Formula & Space group & Case & Functional & Remark & Result \\
\hline
single Mn atom adsorbed on bare Ge(100) in the p(2×2) asymmetric-dimer reconstruction & - & surface reaction allowed & PBEsol & the same calculation in r2SCAN+rVV10 missed its lab check; an atom lies within the surface; it reacts with the surface, and a lower structure may well be missing & binding energy relative to the free atom (positive = bound) 3.10 eV \\
splitting of surface-bound SiN into adsorbed nitrogen and silicon atoms on Rh(111) & - & - & r²SCAN+rVV10//rev-vdW-DF2 & the same calculation in rev-vdW-DF2 missed its lab check; the slab's lower magnetic state isn't used & forward activation barrier from the adsorbed reactant 0.33 eV \\
dissociative electron attachment to gas-phase CH$_2$I yielding H⁻ and CHI & - & - & B2GP-PLYP-D3(BJ)//ωB97X-D3(BJ) & not checked against measurements; a ground state's spin is unsure & thermodynamic energy threshold E$_{thr}$ at 0 K 3.94 eV \\
ZrO$_2$ (T phase, P42/nmc symmetry) & - & film constrained in plane to the (011) net of the polar phase, biaxially strained by +2%, in its own energetically favored orientation & HSE06 on r²SCAN+rVV10 geometries & not checked against measurements & calculated band gap 5.8 eV \\
gas-phase reaction Al(N(CH3)2)2(EtCp) → AlH(N(CH3)2)(EtCp) + CH3NCH2 & - & - & RPBE//PBE0-D3(BJ) & not checked against measurements & ΔH$_{rxn}$ at 298 K 82.2 kJ/mol \\
cluster of 4 Ag atoms on adsorbate-free Si(100) in the p(2×2) buckled-dimer reconstruction & - & no reaction with the surface & r²SCAN+rVV10 & this method missed its lab check; may include a change of the surface itself & energy of the heaped or upright form less the flat-lying form 0.91 eV \\
reaction MoH(cyclo[CCHCHCHCH])(CO)3* → MoH(CO)3* + cyclo[CCHCHCHCH]* on Mo(110) & - & - & RPBE//rev-vdW-DF2 & the barrier may be far too high, as the path may not begin at the reactant's lowest pose & forward activation barrier from the adsorbed reactant 0.62 eV \\
ZrO$_2$:Mn (3.12 cat%) in the monoclinic P21/c phase with compensating V_O on 1.56% of sites & - & relaxed lattice parameters and positions (zero stress), one Zr$_{31}$MnO$_{63}$ SQS, no configurational averaging & r²SCAN+rVV10 & - & monoclinic angle 99.2 deg; V/N$_{cation}$ 35.09 Å^3; net cell spin moment with initial moments aligned parallel 5 μ_B \\
amorphous In-Ga-O with In:Ga = 2:1 & - & O atom (of a hydroxyl; neighbours Ga at 1.83 Å (which has 4 O), In at 2.16 Å (6 O); H at 0.979 Å; 0.98 Å from the defect) at interstitial H (charge -1; as a hydroxyl; nearest metals Ga at 2.3 Å, In at 2.6 Å, Ga at 2.7 Å, In at 3.0 Å and Ga at 3.5 Å) & LAK on r²SCAN geometries & such values missed their lab check; a learned potential made the glass; it may ionize in a larger cell; metals trap two of the electrons, and in HSE06 such forms are almost never as stable as charge +1; includes a lasting rearrangement of the glass; the sign means little, as η is near 1 & ¹⁷O QCC (C_Q) -5.98 MHz; η (EFG) 0.93 \\
amorphous HfO$_2$ with 6.7 OH groups/nm² & - & surface Hf atom (bonded to 6 O, and to O of the adsorbate; 3.2 Å below the adsorbate-free surface's top heavy atom; one of 3 alike) beside intact adsorbed Hf(OMe)4, areal coverage of 0.84 per square nanometer & r²SCAN+rVV10 & one small patch, and a learned potential made the glass & shortest Hf–O bond length 2.05 Å; max. Hf-O bond distance 2.43 Å; hafnium–oxygen bond distance to the adsorbate 2.19 Å \\
hafnium nitride (HfN) & Fm-3m & manganese impurity atoms dissolved, chemical potentials bounded by the elemental phases or spontaneous vacancy formation, competing compounds not considered & RPBE on r²SCAN geometries & not checked against measurements & equilibrium activation energy for diffusion by the interstitial mechanism, relative to its most stable site (Hf-rich limit) 5.94 eV; equilibrium activation energy for diffusion by the interstitial mechanism, relative to its most stable site (N-rich limit) 6.71 eV \\
m-Hf$_{0.5}$Zr$_{0.5}$O$_2$ (space group P21/c) with substitutional Al at 6.25% and Gd at 6.25% of cation sites plus charge-compensating vacancies at 3.12% of O sites & - & relaxed lattice parameters and positions (zero stress), one Hf$_{14}$Zr$_{14}$Al$_2$Gd$_2$O$_{62}$ SQS, no configurational averaging & LDA & not checked against measurements; a more distorted form of the stress-free monoclinic phase is lower & pseudocubic short-axis length 5.111 Å; length of the middle pseudocubic axis 5.130 Å; longest pseudocubic lattice constant 5.251 Å \\